{"compound": "cubic Al8SbAs7", "space_group": "F-43m", "system": "Ag_Al, an ordered alloy, on the 16e site with 4 As neighbours at a mean 2.48 Å", "method": "r²SCAN with HSE06 band edges", "remark": "a further charge may be stable", "q_max (stable charge states) [e]": 0.00, "lowest stable defect charge state [e]": -2}
{"compound": "AlH(CH3)Cl* → AlHCl* + CH3* on the Al/Cu-terminated η2-CuAl(001) surface, indexed with b < c < a", "method": "rev-vdW-DF2", "remark": "this method missed its lab check", "activation barrier relative to the adsorbed reactant [eV]": 0.74, "E_TS relative to the gas-phase reactant [eV]": -1.32}
{"compound": "reactant complex of the gas-phase protonolysis Co(acac)2 + (CH3)2NNH2 → Co(CH3N(CH3)NH)(acac) + Hacac", "system": "quartet; Hacac: acetylacetone (enol), acac: acetylacetonate", "method": "ωB97X-D3(BJ)", "entropy change from the isolated reactants at 298 K and 1 bar [J/(mol K)]": -175.1, "Hirshfeld partial charge summed over the first reactant's atoms [e]": -0.17, "total spin population on the atoms of the first reactant": 2.94}
{"compound": "amorphous Ga2O3", "system": "Ga atom (with a share of the trapped electrons; neighbours O at 1.82, 1.90 and 2.01 Å; nearest metal Ga at 2.48 Å; 1.53 Å from the defect) at an O vacancy with one H 2.6 Å away (charge -1; as H on metal; the missing O was bonded to 4 Ga; the metals nearest to the vacant site are Ga at 1.5 Å, Ga at 1.8 Å, Ga at 2.3 Å, Ga at 2.3 Å and Ga at 3.3 Å)", "method": "HSE06 on r²SCAN geometries", "remark": "such values missed their lab check; a learned potential made the glass; metals trap two of the electrons", "⁷¹Ga NMR quadrupolar coupling parameter C_Q [MHz]": -33.5, "asymmetry parameter η of the electric field gradient tensor": 0.37}
{"compound": "a-GaZnO (Ga:Zn = 1:5)", "system": "Zn atom (bonded to 4 O; 3.98 Å from the defect) at an O vacancy (charge +2; the missing O was bonded to 4 Zn; nearest metals Zn at 2.1 Å, Zn at 2.4 Å, Zn at 2.6 Å, Zn at 3.0 Å and Ga at 3.2 Å)", "method": "r²SCAN", "remark": "such values missed their lab check; a learned potential made the glass; includes a lasting rearrangement of the glass", "⁶⁷Zn C_Q [MHz]": 16.8, "asymmetry parameter η of the electric field gradient tensor": 0.36}
{"compound": "a-InZnO (In:Zn = 2:1)", "system": "O atom (bonded to 3 In and 1 Zn; 3.99 Å from the defect) at interstitial H (charge -1; as H on metal; nearest metals In at 1.9 Å, In at 1.9 Å, In at 2.5 Å, In at 3.1 Å and In at 3.4 Å)", "method": "r²SCAN", "remark": "such values missed their lab check; a learned potential made the glass; the structure isn't a minimum in HSE06; usually not the lowest form at this charge; includes a lasting rearrangement of the glass; the sign means little, as η is near 1", "¹⁷O quadrupole coupling constant (C_Q) [MHz]": 2.52, "asymmetry parameter η of the electric field gradient tensor": 0.93}
{"compound": "outward F diffusion at the mixed Ru/Si-terminated (110) surface of CsCl-type RuSi", "system": "1.4 F atoms/nm², from its most stable site 2.15 to 4.3 Å deep to that up to 2.15 Å deep", "method": "rev-vdW-DF2", "remark": "not checked against measurements; the shallow and deep sites lie at nearly one depth", "energy barrier for the entire pathway, neglecting zero-point vibrational energy [eV]": 0.16}
{"compound": "F⁻-mediated aqueous cleavage, with NH4⁺, of the Si-Si bond of SiH2-Si on a cage edge, in a ten-atom silicon cluster model capped with H mimicking a (100) face", "system": "3 further explicit waters, etchant at 1 mol/L, its parts already together, associative path", "method": "ωB97M-V/SMD//B3LYP-D4", "remark": "this method missed its lab check", "gas-phase ΔE_el part of the activation Gibbs energy at 25 °C [kJ mol⁻¹]": 93.9, "continuum solvation term of the activation Gibbs energy ΔG‡ at 25 °C [kJ mol⁻¹]": -47.5, "zero-point vibrational energy (ZPVE) contribution to the Gibbs energy of activation at 25 °C [kJ mol⁻¹]": -4.1, "thermal enthalpy correction to ΔG‡ (excluding ZPE) at 25 °C [kJ mol⁻¹]": 1.0, "−TΔS‡ at 25 °C [kJ mol⁻¹]": 53.3}
{"compound": "H diffusion along the Σ5 (210)[001] symmetric tilt grain boundary in bcc Nb", "method": "r²SCAN", "remark": "this method missed its lab check", "energy of substitutional H relative to the lowest-energy H configuration there [eV]": 1.00, "interstitial hydrogen energy relative to the most stable hydrogen state there [eV]": 0.00}
{"compound": "bixbyite-phase In2O3(111) after hydroxylation, with 3.4 OH/nm² in bridging positions", "system": "N atom (in C6H18N3Sn; bonded to 2 C and Sn, and to In of the surface; one of 2 alike) of the adsorbed product of the step O-H* + Sn(NMe2)4 → O-Sn(NMe2)3* + HNMe2, coverage 0.56 per nm²", "method": "HSE06 ΔSCF on r²SCAN+rVV10 geometries", "remark": "its lab check passed, but had no case like this; the product may have lower forms", "N 1s binding energy (referenced to the vacuum level of the adsorbate-free surface, calibrated to one measured line) [eV]": 403.23}
{"compound": "an intermediate of the gas-phase ligand exchange Ga(C2H5)2F + Zn(C2H5)2 → Ga(C2H5)3 + Zn(C2H5)F", "system": "singlet, with both the old and the new bonds", "method": "ωB97X-D3(BJ)", "entropy change from the isolated reactants at 298 K and 1 bar [J/(mol K)]": -195.9, "Hirshfeld partial charge summed over the first reactant's atoms [e]": -0.15}
{"compound": "bare (100) face of TiN", "system": "surface Ti atom (bonded to 5 N, and to Cl of the adsorbate; level with the adsorbate-free surface's top heavy atom; one of 4 alike) beside intact adsorbed WCl5, coverage 0.86 per nm²", "method": "RPBE ΔSCF on r²SCAN+rVV10 geometries", "remark": "its lab check passed, but had no case like this; its calibration, in a metal, may not carry over", "Ti 2p3/2 core-level binding energy relative to E_F (calibrated against one experimental peak) [eV]": 454.81}
{"compound": "corundum (aluminium oxide)", "system": "Mo_i, charge +1, spin 1/2, about Ci symmetry, nucleus: Al with 6 O at 1.80 to 2.17 Å and 1 Mo at 2.26 Å, 2.26 Å from the atom with the most spin, mean of 2 alike", "method": "HSE06", "quadrupole coupling constant C_Q(²⁷Al) [MHz]": -10.5, "η_Q": 0.07, "spin density integrated over the atom's Voronoi cell [electrons]": 0.003, "s-orbital spin population in the atom's PAW sphere [electrons]": -0.003, "spin-up minus spin-down p occupation in the atom's PAW sphere [electrons]": -0.002, "integrated d spin density inside the atomic PAW sphere [electrons]": 0.001}
{"compound": "the reaction Ti(CH3CH(CH3)O)2* → Ti(CH3CH(CH2)O)(CH3CH(CH3)O)* + H* on Si/Ti-terminated C54-TiSi2(131) (axes a < b < c)", "method": "harmonic transition-state theory on r²SCAN+rVV10//rev-vdW-DF2", "remark": "the same calculation in rev-vdW-DF2 missed its lab check on barriers; the barrier may be too low, as DFT didn't follow the whole path", "log10 of the rate constant of the forward reaction in s⁻¹ at 200 °C": 4.5, "log10 of the rate constant of the forward reaction in s⁻¹ at 300 °C": 5.8, "log10 of the rate constant of the forward reaction in s⁻¹ at 400 °C": 6.8, "log10 of the backward rate constant in site⁻¹ s⁻¹ at 300 °C and unit coverages": 8.6}
{"compound": "organosilicate glass (SiCOH) with CH3/Si = 1/3 (Si30C10O55H30 model)", "system": "reaction Si-O + HBr → Si-Br + H-O of one molecule with one Si-O bond, at one 1.65 Å bond picked for a low transition state, with the attacked Si bonded to 3 O and 1 C, and the leaving O to 2 Si at an angle of 122° to the bond, at the transition state", "method": "r²SCAN+rVV10", "remark": "the glass is a bond-switching model", "net Bader charge of the silicon atom under attack [e]": 2.99, "q_Bader(leaving O) [e]": -1.50, "Bader charge on the Br atom of the molecule [e]": -0.67, "atoms-in-molecules (AIM) net charge of the transferred hydrogen [e]": 0.67}
{"compound": "Si on Ga's site near the interface of amorphous SiO2 on amorphous InGaZnO4", "system": "3.7 Å into the amorphous InGaZnO4 from interface 2, at a site bonded to 5 O, Fermi level at the VBM of amorphous InGaZnO4, against Si and α-Ga", "method": "HSE06", "remark": "one site in one model; a hybrid's energy for a metal is a doubtful reference; not checked against measurements", "defect formation energy E_f for q = +1 [eV]": -5.61}
{"compound": "slab of AlN(0001) passivated with NH2 on ¾ of its uppermost Al atoms and NH3 on the remaining ¼, at an added HCl coverage of 4.0 per nm²", "system": "1.00 nm² cell", "method": "HSE06//r²SCAN+rVV10", "remark": "the polar slab has an unscreened field", "vacuum potential energy step change from the unmodified surface, relative to the deep-slab potential [eV]": 0.98}
{"compound": "BiSbTe3", "space_group": "P2/m", "system": "interstitial H, an ordered alloy", "method": "DD-RSH-CAM", "nearest-neighbour H–Te distance, charge state +1 [Å]": 1.89, "nearest-neighbour H–Sb distance, charge state -1 [Å]": 1.74}
{"compound": "4H-SiC(0001) surface with 1 ML OH (one per outermost Si atom)", "system": "ordered monolayer of the silanetriol C6H8O3Si (O-H* + R-Si(OH)3 → O-Si(OH)2R* + H2O, R = phenyl)", "method": "rev-vdW-DF2", "remark": "this kind of calculation missed its lab check; on the hexagonally stacked one of this polytype's two terraces; the silanes aren't cross-linked", "grafting density σ with minimum energy per molecule (σ = 3.49, 4.07 or 4.88) [molecules/nm²]": 3.49}
{"compound": "amorphous In-Ga-Zn-O (In:Ga:Zn = 3:2:1)", "system": "O atom (bonded to 3 In and 1 Zn at 1.93 to 2.55 Å), defect-free, quenched sample 6", "method": "r²SCAN with semicore states", "remark": "such values missed their lab check; a learned potential made the glass", "¹⁷O quadrupole coupling constant (C_Q) [MHz]": 3.32}
{"compound": "the reaction MoOCl3* → MoOCl2* + Cl* on Si-terminated Mo5Si3(110)", "method": "optB88-vdW//rev-vdW-DF2", "remark": "the same calculation in rev-vdW-DF2 missed its lab check; the barrier may be too low, as DFT didn't follow the whole path", "E_TS relative to the gas-phase reactant [eV]": -3.17}
{"compound": "the CsCl-type RhAl(110) / 7 atomic planes of N-terminated rock-salt TaN(111) / CsCl-type RhAl(110) junction", "system": "listed from the bottom up, matched at 8:12:8 surface cells, strained by up to 2.9%, each crystal's close-packed rows turned from the last one's by 7° then 7°", "method": "PBEsol + Landauer transport", "remark": "the same calculation in r2SCAN missed its lab check on sharp joins of pure metals; an idealized interface; a layer is distorted or partly rebuilt; this functional has a lower form", "ASR (area-specific resistance) [fΩ m²]": 42.6, "mean electron reflection probability [%]": 94.6, "Landauer conductance per unit cross-sectional area [×10¹⁵ S/m²]": 0.02222}
{"compound": "CH3 adsorbed on Ru(0001) precovered with 1.9 (MeCp) per nm²", "system": "1.59 nm² cell", "method": "optB88-vdW//rev-vdW-DF2", "remark": "the same calculation in rev-vdW-DF2 missed its lab check on clean surfaces", "chemisorption or physisorption energy (negative if bound) [eV]": -2.20}
{"compound": "the aqueous reaction HOOCCOOH + Mo(O)2(OH)(OMo(O)2(OH)) → Mo(O)2(OH)(OC(O)(C(O)(OH))) + Mo(O)2(OH)2", "system": "undissociated molecules at 1 mol/L in pure water, no explicit solvent", "method": "LC-ωPBE-D3(BJ)/SMD//B3LYP-D4", "remark": "checked against only a few measurements", "Gibbs free energy of reaction at 25 °C [kJ mol⁻¹]": 31.0}
{"compound": "clean W(110)", "system": "Si atom (bonded to C and 3 Cl) of intact adsorbed Si(nPr)Cl3, coverage 0.88 per nm²", "method": "RPBE ΔSCF on r²SCAN+rVV10 geometries", "remark": "its lab check passed, but had no case like this; at best metastable, as a reacted form is lower", "Si 2p3/2 core-level binding energy relative to E_F (calibrated against one experimental peak) [eV]": 102.60}
{"compound": "monoclinic ZrO2", "space_group": "P21/c", "system": "N on O's site next to Ta on Zr's site, in its lowest form at each charge", "method": "DD-r²SCAN", "remark": "not checked against measurements", "relaxation volume ΔV_rel of the 0 charge state [Å3]": -2.6, "slope of the defect formation energy versus biaxial strain in the (001) plane (tensile positive) for charge state 0 [meV/%]": 73, "dE_f/dε (uniaxial stress ∥ [100], tensile ε > 0, q = 0) [meV/%]": 13}
{"compound": "third intermediate in the aqueous cleavage of the Si-N bond of SiF3-N(SiH3)2 (a cluster model of silicon nitride) by acetic acid", "system": "3 further explicit waters, etchant at 1 mol/L, associative path; at this point: adduct", "method": "ωB97M-V/SMD//B3LYP-D4", "Wiberg bond index of the Si–N bond to the leaving group": 0.44, "IAO net charge q(Si) of the central atom [e]": 1.99, "IAO charge on the leaving N [e]": -1.11, "Wiberg bond order (WBO) of the new silicon–oxygen bond": 0.75}
{"compound": "the reaction C2H2* → 2 CH* on Al-terminated D023-ZrAl3(110)", "method": "rev-vdW-DF2", "remark": "not checked against measurements", "surface reaction energy ΔE, each adsorbate in its own cell [eV]": 0.13}
{"compound": "the reaction CH3C(CH2)NH2* → CH3C(CH)NH2* + H* on Co/Si-terminated CoSi2(110)", "method": "rev-vdW-DF2", "remark": "this method missed its lab check", "activation barrier relative to the adsorbed reactant [eV]": 1.05, "E_TS relative to the gas-phase reactant [eV]": -0.62}
{"compound": "low-density a-InGaZnO4 (ρ = 5.53 g/cm³)", "system": "O atom (bonded to 1 Ga and 2 Zn; to 1 Ga and 3 Zn without the defect; 1.83 Å from the defect) at interstitial H (charge +1; as a hydroxyl; nearest metals Ga at 2.3 Å, Zn at 2.4 Å, Zn at 2.5 Å, Zn at 2.5 Å and Ga at 2.9 Å)", "method": "LAK on r²SCAN geometries", "remark": "such values missed their lab check; a learned potential made the glass", "¹⁷O quadrupole coupling constant (C_Q) [MHz]": 4.65}
{"compound": "solid Ti(C9H16NO2)2(NEt2)2 (C9H16NO2 has SMILES COCCCN=C(C)C=C(C)[O-])", "system": "molecular crystal, space group C2/c, 2 formula units per primitive cell, hypothetical packing copied from the Zr analogue", "method": "rev-vdW-DF2", "average Ti–O bond length [Å]": 1.970, "average Ti–N bond length [Å]": 2.118, "closest approach of hydrogen atoms in different molecules [Å]": 2.16, "shortest C···H contact between neighbouring molecules [Å]": 2.78, "shortest O···H contact between neighbouring molecules [Å]": 2.64}
{"compound": "wurtzite gallium mononitride", "space_group": "P6_3mc", "system": "As_N–B_Ga complex, charge +1, Cs symmetry, local vibrational mode: the 2nd highest of 7", "method": "PBEsol at r²SCAN's lattice", "vibrational frequency in the harmonic approximation [cm-1]": 802}